{"formula": "an O vacancy with added 2 H near the interface of amorphous Al2O3 on monolayer WSe2", "case": "1.7 Å into the amorphous Al2O3 from interface 1", "xc": "HSE06+D3(BJ)", "remark": "one site in one model; a metastable level; includes a wider rearrangement of the stack; this method missed its lab check", "trap level Et(+2/+1) measured from EV of the WSe₂ monolayer [eV]": 1.39, "trap level Et(+1/0) measured from EV of the WSe₂ monolayer [eV]": 0.23}
{"formula": "H_i near the h-BN/1L-WSe₂ interface", "case": "3.3 Å into the h-BN from interface 2, bonded to 1 N at charge +1, bonded to 2 B at charge -1", "xc": "HSE06+D3(BJ)", "remark": "one site in one model; a metastable level; includes a wider rearrangement of the stack; not converged with the cell's size; this method missed its lab check", "trap level Et(0/-1) measured from EV of the WSe₂ monolayer [eV]": 0.64, "(0/-1) CTL below the CBM of monolayer WSe₂ [eV]": 1.11, "transition level above valence band of h-BN (0/-1) [eV]": 2.15, "transition level below conduction band of h-BN (0/-1) [eV]": 3.38}
{"formula": "interstitially incorporated H close to where an amorphous HfO₂ film meets a single layer of WSe₂", "case": "0.4 Å into the monolayer WSe2 from interface 2, bonded to 1 O at charge +1, bonded to 2 Hf at charge -1", "xc": "HISS", "remark": "one site in one model; one charge is only metastable; its depth differs with its charge; the same calculation in HSE06 missed its lab check", "trap level Et(+1/-1) measured from EV of the WSe₂ monolayer [eV]": 1.96}